Simulation summary

At the LDA level, FeCrB7C (Pm) (remark: doubtful: it includes the strain energy of another functional's geometry) shows a formation energy per atom of -0.1 eV atom⁻¹.
At the GGA-PBEsol level, AlPd6Au (P4/mmm) shows a formation energy per atom of -0.3 eV atom⁻¹.
At the r²SCAN level, ZrTiN2 (C2/m) (remark: doubtful: it includes the strain energy of another functional's geometry) shows a formation energy per atom of -1.9 eV atom⁻¹.
At the GGA-PBEsol level, Nb$_{2}$ZrN$_{3}$ (P2/m) shows a formation energy per atom of -1.5 eV atom⁻¹.
At the GGA-PBE level, Mg$_{2}$HgPAs (P3m1) shows a formation energy per atom of -0.3 eV atom⁻¹.
At the SCAN level, Ti$_{3}$MoSi$_{4}$ (Pm) (remark: doubtful: it includes the strain energy of another functional's geometry) shows a formation energy per atom of -0.6 eV atom⁻¹.
According to r2SCAN+SOC, ThSbTe (P4/nmm) has a formation energy per atom of -1.2 eV atom⁻¹.
According to GGA-PBEsol, MoCrC2S2 (P2/m) has a formation energy per atom of 0.5 eV atom⁻¹.
According to PET-OMat-S (machine-learned potential), In$_{5}$B$_{2}$N$_{7}$ (R3m) has a formation energy per atom of 0.2 eV atom⁻¹.
At the WC level, PdMoTe4 (P-3m1) (remark: doubtful: it includes the strain energy of another functional's geometry) shows a formation energy per atom of -0.1 eV atom⁻¹.
At the GGA-PBEsol level, PdCo$_{2}$Si$_{6}$ (P$\bar{3}$m1) shows a formation energy per atom of -0.5 eV atom⁻¹.
Measurements on CdO (Fm-3m) find a formation enthalpy of -61.7 kcal/mol (monteponite, 298 K). At the r²SCAN level, CdO (cadmium monoxide) (Fm$\bar{3}$m) (remark: doubtful: it includes the strain energy of another functional's geometry) shows a formation energy per atom of -1.3 eV atom⁻¹.
According to MACE-MPA-0+D3(BJ) (machine-learned potential), Sc$_{2}$Se$_{3}$ (scandium sesquiselenide) (R$\bar{3}$m) has a formation energy per atom of -1.7 eV atom⁻¹.
When TaAl3 (I4/mmm) is measured, the formation enthalpy is -26.1 kcal/mol (298 K). At the GGA-PBEsol level, TaAl3 (Pm-3m) (remark: doubtful: it includes the strain energy of another functional's geometry) shows a formation energy per atom of -0.1 eV atom⁻¹.
According to GGA-PBE, Mn$_{2}$CO (R$\bar{3}$m) (remark: doubtful: it includes the strain energy of another functional's geometry) has a formation energy per atom of -0.6 eV atom⁻¹.
At the PBE+D3 level, Ag$_{3}$BiO$_{3}$ (R3c) shows a formation energy per atom of -0.4 eV atom⁻¹.
According to GGA-PBE, Fe$_{3}$Co$_{2}$Ni (Cmmm) has a formation energy per atom of 0.0 eV atom⁻¹.
At the LDA level, Pb$_{2}$InVO$_{6}$ (P4/mmm) shows a formation energy per atom of -1.8 eV atom⁻¹.
At the PET-OMAD-S (machine-learned potential) level, LiAg$_{2}$Al$_{2}$ (P4/nmm) shows a formation energy per atom of 0.0 eV atom⁻¹.
At the PET-OMat-S (machine-learned potential) level, NbSiC$_{2}$ (R3m) shows a formation energy per atom of 0.1 eV atom⁻¹.
According to PBE+U, Ba2InCoO5 (Imma) has a formation energy per atom of -2.3 eV atom⁻¹.
According to revPBE, ZrWVC3 (P3m1) (remark: doubtful: it includes the strain energy of another functional's geometry) has a formation energy per atom of -0.4 eV atom⁻¹.
According to LDA, BiGaS$_{2}$Te (Imm2) (remark: doubtful: it includes the strain energy of another functional's geometry) has a formation energy per atom of -0.3 eV atom⁻¹.
At the GGA-PBE level, KPb$_{2}$ (Fd$\bar{3}$m) shows a formation energy per atom of -0.2 eV atom⁻¹.
According to GGA-PBEsol, MoGa$_{2}$ (P6$_{3}$/mmc) has a formation energy per atom of 0.3 eV atom⁻¹.
According to GGA-PBE, Ba$_{3}$Mg$_{2}$Hf$_{3}$As$_{10}$ (Amm2) has a formation energy per atom of -0.6 eV atom⁻¹.
At the vdW-DF-C09 level, CuZn$_{5}$O$_{6}$ (P3m1) shows a formation energy per atom of -1.4 eV atom⁻¹.
According to LDA, B2 CoFe has a formation energy per atom of 0.0 eV atom⁻¹.
According to LDA, WSbI (P$\bar{6}$m2) (remark: doubtful: it includes the strain energy of another functional's geometry) has a formation energy per atom of 0.4 eV atom⁻¹.
At the rev-vdW-DF2 level, ordered SnS$_{0.125}$Se$_{0.5}$Te$_{0.375}$ (Pm) shows a formation energy per atom of -0.4 eV atom⁻¹.
At the GGA-PBE level, NiAgAl2 (R-3m) (remark: doubtful: it includes the strain energy of another functional's geometry) shows a formation energy per atom of -0.2 eV atom⁻¹.
According to PET-OMat-S (machine-learned potential), Sn3P4 (P63/m) has a formation energy per atom of 0.2 eV atom⁻¹.